{"formula": "α-Al2O3", "case": "Mg_Al–Zn_Al pair, charge +1, spin 3/2, about C1 symmetry, nucleus: Mg with 6 O at 1.93 to 2.33 Å, part of the defect, 2.33 Å from the atom with the most spin", "xc": "hybrid DFT (HSE06)", "CQ(²⁵Mg) [MHz]": 12.3, "EFG asymmetry parameter η": 0.11, "integrated spin magnetization in the atom's Voronoi volume [electrons]": 0.005, "Ns↑ − Ns↓ in the atom's PAW sphere [electrons]": -0.001, "atomic d spin population ρd (PAW sphere) [electrons]": 0.002}
{"formula": "SiN:H (Si-rich, amorphous, H content 13 at.%, model Si52N56H16)", "case": "reaction Si-H + HCl → Si-Cl + H2 of one molecule with one Si-H bond, at one 1.48 Å bond picked for a low transition state, with the attacked Si bonded to 1 H and 3 N, and the leaving H to 1 Si, with the molecule beside it, before it reacts", "xc": "r2SCAN+rVV10", "remark": "the glass is a bond-switching model", "Bader charge on Si at the site of attack [e]": 2.99, "Bader effective charge of the departing H atom [e]": -0.67, "Bader charge on the Cl atom of the molecule [e]": -0.43, "q_Bader(transferred H) [e]": 0.35}
{"formula": "amorphous-phase Ta2O5", "case": "reaction Ta-O + CH3OH → Ta-OCH3 + H-O of one molecule with one Ta-O bond, attack on Ta bonded to 6 O, cleaving one typical 2.03 Å bond to O that links 3 Ta, at 130° and 135° to that bond", "xc": "PBE0-D3(BJ) on r2SCAN+rVV10 geometries", "remark": "a learned potential made the glass", "calculated zone-center band gap of the bare supercell before adding the molecule [eV]": 5.52, "calculated band gap Eg of the simulation cell (Γ point, pre-reactive complex) [eV]": 5.38}
{"formula": "free-standing (-111) slab of monoclinic (P21/c) ZrO2 with 6 cation layers", "case": "bare, 1 Y_Zr + 1 H_i per 44 Å² cell, dopants in the surface cation layer", "xc": "r2SCAN+rVV10", "remark": "not checked against measurements; the k-mesh can miss a band edge", "ionisation energy at the face closer to the dopants [eV]": 6.01, "IE (face away from the dopants) [eV]": 6.84, "electron affinity of the surface near the dopants [eV]": 2.12, "electron affinity (E_vac − EC), far face [eV]": 2.96, "calculated E_gap (counting any surface states) [eV]": 3.88}
{"formula": "cubic Y2O3", "case": "H_i center, total spin moment of 0 μB in the +1 charge state and 1 μB in the 0 charge state", "xc": "HISS", "remark": "one charge is never the lowest (negative U)", "mass-weighted lattice relaxation ΔQ between the +1 and 0 charge states [amu^½ Å]": 2.88, "maximum atomic displacement between charge states +1 and 0 [Å]": 0.15}
{"formula": "beta-SiC", "case": "Pt_Si center, 3C polytype, charge +1, spin 1/2, about C1 symmetry, nucleus: Si with 4 C at 1.88 Å, 3.15 Å from the atom with the most spin", "xc": "PBEsol on HSE06 geometries", "remark": "the isotropic part lacks core polarization", "²⁹Si a_iso [MHz]": -8.02, "²⁹Si anisotropic hyperfine parameter b (with A∥ = a + 2b) [MHz]": -1.02}
{"formula": "reaction Ir(hfac)(CO)2* + H* → Ir(CO)2* + Hhfac* on Ir(100)", "case": "Hhfac: hexafluoroacetylacetone (enol), hfac: hexafluoroacetylacetonate", "xc": "rev-vdW-DF2", "remark": "this method missed its lab check; the saddle is only one stage's, and another may be higher; the barrier may be too low, as DFT didn't follow the whole path; DFT didn't follow the whole path", "E_act vs. separately adsorbed reactants [eV]": 0.91}
{"formula": "Aurivillius-phase SrBi2Ta2O9", "sg": "Cmc21", "case": "Gd on Bi's site", "xc": "DFT (r2SCAN)", "remark": "this charge state isn't settled", "closest gadolinium–oxygen distance, charge state +4 [Å]": 2.25, "off-centre displacement of the Gd atom at charge +4 [Å]": 0.96, "closest gadolinium–oxygen distance, charge state 0 [Å]": 2.24, "off-centre displacement of the Gd atom at charge 0 [Å]": 0.03}
{"formula": "isolated slab with 8 metal-atom layers built from bulk ferroelectric Pca21 ZrO2 in the (011) orientation", "case": "polarization along c, fluorine substituted for oxygen 2:1 on both surfaces, 2 O replaced per surface per 38 Å² cell", "xc": "r2SCAN+rVV10", "remark": "not checked against measurements; includes the effect of the field from its faces' net charge; the bare film is only metastable; it may have no barrier to the lower form; only metastable", "reaction energy relative to the bare film per O replaced by 2 F, consuming HF and releasing H2O (negative if favorable) [eV]": -2.490}
{"formula": "amorphous In-Ga-Zn oxide (In:Ga:Zn = 3:1:1)", "case": "O atom (bonded to 2 In and 1 Ga; 3.46 Å from the defect) at interstitial H (charge +1; as a hydroxyl; nearest metals In at 2.6 Å, Ga at 2.7 Å, In at 2.7 Å, In at 2.8 Å and In at 2.8 Å)", "xc": "DFT (r2SCAN)", "remark": "not checked against measurements; a learned potential made the glass; without the cell's charged background, about 0.2 eV higher per unit of positive charge; with the core hole its sign may differ", "O 1s BE shift (initial state only) vs. mean O BE of the defect-free film [eV]": 0.11, "defect-induced initial-state shift in the O 1s binding energy of the same atom [eV]": 0.15}
{"formula": "SiH2Cl adsorbed on the Ni/Si-terminated (111) surface of NiSi precovered with 1.9 dmap per nm²", "case": "1.54 nm² cell, dmap: 1-dimethylamino-2-propoxide", "xc": "rev-vdW-DF2", "remark": "the layer has a lower arrangement that the search missed", "nearest surface Ni distance from adsorbate Si [Å]": 2.24, "Si-H bond length of the adsorbed species [Å]": 1.51, "Si-Cl bond length of the adsorbed species [Å]": 2.17}
{"formula": "BH2 on Mo(321) with 16.2 preadsorbed B atoms per nm²", "case": "1.11 nm² surface supercell", "xc": "rev-vdW-DF2", "remark": "the search may have missed a lower arrangement of the layer", "shortest bond from adsorbate B to surface B [Å]": 1.87, "nearest surface Mo distance from adsorbate B [Å]": 2.29, "nearest surface Mo distance from adsorbate H [Å]": 1.93, "d_max(B-H) within the adsorbate [Å]": 1.36}
{"formula": "single Ta adatom on free-standing pristine monolayer 1H-WSe2 under 4% biaxial tensile strain", "xc": "HSE06+rVV10 on r2SCAN+rVV10 geometries", "remark": "the same calculation in r2SCAN+rVV10 missed its lab check", "adsorption energy at the most stable site, relative to the isolated atom (positive = bound) [eV]": 6.63}
{"formula": "short-circuited asymmetric capacitor of tetragonal PbTiO3 (001) (P4mm) on SrRuO3(001) with SrO termination, topped by Pd(001)", "case": "17 cation planes thick, ending in TiO2, cubic perovskite SrRuO3 and fcc Pd strained to fit the film, abrupt single-domain model, polarized toward the top interface", "xc": "PBEsol on r2SCAN+rVV10 geometries", "remark": "not checked against measurements; sensitive to spin; a band edge is near the Fermi level in r2SCAN+rVV10, so carriers may spill into the film", "out-of-plane internal field E_int in the film (positive if parallel to the polarization) [MV/cm]": -3.6}
{"formula": "TiN(111), with a full layer of F in the places of the next N", "case": "band of the symmetric Ti-F stretch of F bonded to three Ti (mixed with the motion of the slab's own bonds; the lower in wavenumber of 2 such; 11 modes per cell), 0.9 nm² supercell", "xc": "DFT (PBEsol)", "remark": "an idealized termination", "mean bond length ⟨r⟩ of the stretching bonds [Å]": 2.132}
{"formula": "alpha-quartz SiO2", "sg": "P3221", "case": "F on O's site next to Sn on Si's site, net spin 1 μB at charge 0 and 0 μB at charge -1, in a metastable form at charge -1", "xc": "hybrid DFT (HSE06)", "remark": "it has rearranged away from the named sites; such barriers missed their lab check, and real ones can be far lower", "classical electron capture barrier at charge 0 from the configuration coordinate diagram [eV]": 1.17, "Marcus barrier for conduction-band electron capture by the 0 charge state [eV]": 0.68, "activation barrier for capture of a hole at charge -1, Marcus model [eV]": 1.97}
{"formula": "gas-phase formation of PtF4I2 and HF from PtF5I and HI by protonolysis", "xc": "ωB97X-D3(BJ)", "length of the newly formed Pt–I bond in the first product [Å]": 2.54, "Mayer bond order of the first product's new platinum–iodine bond": 0.66, "Hirshfeld stockholder charge on the first product's platinum atom [e]": 0.54, "d(H–F) of the new bond in the second product [Å]": 0.93, "MBO(H–F) for the new bond in the second product": 0.97}
{"formula": "C", "sg": "Fd-3m", "case": "Pd_C center, charge +1, spin 1/2, about C3v symmetry, nucleus: C with 4 C at 1.52 to 1.55 Å, 5.44 Å from the atom with the most spin, mean of 3 alike", "xc": "r2SCAN on HSE06 geometries", "remark": "in a test radical the isotropic part was over 25% off the all-electron value", "isotropic ¹³C hyperfine coupling constant [MHz]": 8.27, "anisotropic ¹³C HFC A_aniso (A∥ = A_iso + 2A_aniso) [MHz]": 1.06}
{"formula": "non-crystalline In–Ga–Zn oxide with [In]:[Ga]:[Zn] = 5:1:3", "case": "O atom (bonded to 3 In and 1 Zn at 2.14 to 2.19 Å), pristine, quenched model 6", "xc": "DFT (r2SCAN)", "remark": "such values missed their lab check; a learned potential made the glass", "NQCC C_Q for ¹⁷O [MHz]": -2.70, "EFG asymmetry parameter η": 0.51}
{"formula": "fluorinated ZnO(10-10) surface of wurtzite, 11.9 F per nm²", "case": "surface Zn atom (bonded to 2 O and F, and to F of the adsorbate; 2.7 Å below the adsorbate-free surface's top heavy atom) beside reacted WF6 (split into F5W (on O and Zn) and F (on Zn)), areal coverage of 0.75 per square nanometer", "xc": "r2SCAN ΔSCF on r2SCAN+rVV10 geometries", "remark": "its lab check passed, but had no case like this; the surface is metastable, as it has a lower form; other products may be lower", "ΔEB(Zn 2p3/2) relative to the substrate line [eV]": 0.74, "Zn 2p3/2 XPS shift due to initial-state effects, measured from the substrate's own peak [eV]": 0.29, "final-state term of ΔEB(Zn 2p3/2) relative to the substrate peak [eV]": 0.45}
{"formula": "SiH2SiH2* dissociation to 2 SiH2* on the Si/Ti termination of Ti5Si3(0001)", "xc": "harmonic transition-state theory on RPBE//rev-vdW-DF2", "remark": "the program warned about an electronic state", "decadic logarithm of the forward rate coefficient in s⁻¹ at 200 °C": 4.8, "decadic logarithm of the forward rate coefficient in s⁻¹ at 300 °C": 6.3, "decadic logarithm of the forward rate coefficient in s⁻¹ at 400 °C": 7.3, "log10 kb (s⁻¹ per site, unit coverages) at 300 °C": 3.0}
{"formula": "interstitial H near the interface of Al2O3 on As-terminated GaAs(001)", "case": "2.4 Å into the GaAs from interface 2, the lower As-terminated (001) face of GaAs against Al2O3, bonded to 1 As at charge +1, bonded to 1 Ga at charge -1, Fermi level at the VBM of GaAs, against H2 molecules", "xc": "HISS", "remark": "one site in one model; its depth differs with its charge; not checked against measurements", "defect formation energy in charge state +1 [eV]": -0.49, "defect formation energy in charge state -1 [eV]": 2.18}
{"formula": "Sr-substituted polar orthorhombic Hf0.5Zr0.5O2 with Sr on 6.25% of cation sites and 3.12% of the O sites vacant to compensate it", "case": "(001) film, εxx = εyy = +2%, single SQS cell (Hf15Zr15Sr2O62)", "xc": "r2SCAN+rVV10", "mean Sr charge state from Bader partitioning, positive for electron loss [e]": 1.60, "mean Hf charge state from Bader partitioning, positive for electron loss [e]": 2.72, "mean Zr charge state from Bader partitioning, positive for electron loss [e]": 2.68, "mean O charge state from Bader partitioning, positive for electron loss [e]": -1.36}
{"formula": "clean (110) surface of rutile-phase GeO2 following HCl adsorption to a coverage of 5.6 molecules/nm²", "case": "surface unit cell of 1.07 nm²", "xc": "r2SCAN+rVV10", "remark": "sensitive to the slab's thickness", "Bader charge state (average net charge) of newly added H attached to 1 O [e]": 0.63, "mean H-O bond length for added hydrogen bonded to 1 O [Å]": 0.993}
{"formula": "Ta–O bond-breaking reaction of the Ta2O5 model cluster TaO(OH)2-OTaO(OH)2 with HO2⁻ (O–O bond retained) in water", "case": "with 3 extra explicit water molecules and 1 M etchant, route where the new group first attaches to the metal", "xc": "LC-ωPBE-D3(BJ)/SMD//B3LYP-D4", "remark": "this method missed its lab check; the change with temperature is unreliable; the metal has fewer neighbors than in many solids, so may react far more easily than its film; the metal may hold too few waters; ωB97M-V's barriers on metals are below measured ones; forms with a further bridge, which can be much lower, were left out", "base-10 logarithm of the per-bond Eyring rate in s⁻¹ at 80 °C and an etchant concentration of 1 mol L⁻¹": 2.9}
{"formula": "non-crystalline In–Ga–Zn oxide with [In]:[Ga]:[Zn] = 1:3:2", "case": "O atom (bonded to 1 In, 1 Ga and 2 Zn; 3.12 Å from the defect) at an O vacancy (charge 0; the missing O was bonded to 1 In and 2 Ga; nearest metals Ga at 1.6 Å, Ga at 1.8 Å, In at 2.5 Å, Ga at 3.0 Å and Zn at 3.2 Å)", "xc": "DFT (r2SCAN)", "remark": "not checked against measurements; a learned potential made the glass; with the core hole its sign may differ", "O 1s BE shift (initial state only) vs. mean O BE of the defect-free film [eV]": -0.24, "defect-induced initial-state shift in the O 1s binding energy of the same atom [eV]": -0.18}
{"formula": "Al", "sg": "Fm-3m", "case": "one phosphorus atom captured by a single vacancy, P adjacent to 12 Al, relative to the vacancy-free host and P2 gas", "xc": "PBEsol on rescaled r2SCAN geometries", "remark": "not checked against measurements", "solution energy E_sol excluding zero-point energy [eV]": -0.72, "E_sol incl. r2SCAN ZPE [eV]": -0.73}
{"formula": "Sn on Mo's site in amorphous MoN", "case": "mean over sites", "xc": "DFT (r2SCAN)", "remark": "not checked against measurements; a learned potential made the glass; other atoms move most in some hops; sites were chosen for an easy hop of the host's atom", "barrier to jump into a neighbouring Mo vacancy [eV]": 0.50}
{"formula": "pristine monoclinic HfO2(001)", "case": "Cl atom (in ClF; bonded to F, and to O of the surface) of reacted ClF3 (split into ClF (on O) and 2 × F (on Hf)), areal coverage of 0.95 per square nanometer", "xc": "r2SCAN ΔSCF on r2SCAN+rVV10 geometries", "remark": "not checked against measurements; the surface is metastable, as it has a lower form; other products may be lower; less sure, as electrons probably drifted into a level that the hole pulls down", "ΔBE(Cl 2p3/2) vs. gas-phase ClF3 (reference Cl bonded to 3 F) [eV]": -3.44, "final-state term of ΔBE(Cl 2p3/2) vs. gas-phase ClF3 (reference Cl bonded to 3 F) [eV]": -2.45}
{"formula": "antiferrodistortive SrTiO3", "case": "Cu_Ti center, total spin moment of 1 μB in the 0 charge state and 2 μB in the -1 charge state, with a metastable structure in the 0 charge state", "xc": "DD-r2SCAN", "remark": "may be a broken-symmetry spin state; depends on the cell's size; the host itself traps this carrier about as well; may include a distortion of the host itself", "(0/-1) acceptor level above the valence band [eV]": 0.41, "(0/-1) acceptor level below the conduction band [eV]": 3.34}
{"formula": "CH2CCH adsorbed on the Al-terminated Ni2Al3(10-11) surface", "xc": "rev-vdW-DF2", "remark": "this method missed its lab check", "formation energy ΔEf with respect to gaseous CH4 and H2 [eV]": 2.52}
{"formula": "Ga-Zn-O in the amorphous phase (Ga:Zn at. ratio 1:1)", "case": "O atom (of a hydroxyl; neighbours Ga at 1.83 Å (which has 4 O), Ga at 1.92 Å (5 O); H at 1.013 Å; 1.01 Å from the defect) at interstitial H (charge +1; as a hydroxyl; nearest metals Zn at 2.5 Å, Ga at 2.5 Å, Ga at 2.5 Å, Ga at 2.6 Å and Zn at 2.8 Å), spectrum broadened by 1 eV, photon energies calibrated using the experimental ZnO peak", "xc": "r2SCAN with half a core hole", "remark": "such values missed their lab check; a learned potential made the glass; includes a lasting rearrangement of the glass", "O K-edge onset energy (σ = 0.25 Mb) [eV]": 534.00, "center of gravity of the O K-edge absorption from 528 to 548 eV [eV]": 540.89, "X-ray absorption peak energy Ep (O K edge, 1st of 2 peaks) [eV]": 540.0, "hν at the 2nd of 2 O K-edge absorption maxima [eV]": 542.1}